Computed values

tetragonal ordered Sn$_{0.25}$Ge$_{0.75}$Se$_{0.75}$Te$_{0.25}$ (P4/mmm) was studied in MACE-MPA-0 (machine-learned potential), where its formation energy equals -0.19 eV atom⁻¹.
Within DFT (PBEsol), orthorhombic Sn$_2$Si (Imm2) is found to have a formation energy of 0.14 eV atom⁻¹.
cubic SnS$_2$ (Fd$\bar{3}$m) was studied in optB88-vdW (remark: doubtful: it includes the strain energy of another functional's geometry), where its formation energy equals -0.54 eV atom⁻¹. Experiment gives SnS2 (berndtite, P-3m1) a formation enthalpy of -40 kcal/mol.
tetragonal TiTaO$_4$ (I4$_1$md) was studied in DFT (PBEsol), where its formation energy equals -2.96 eV atom⁻¹.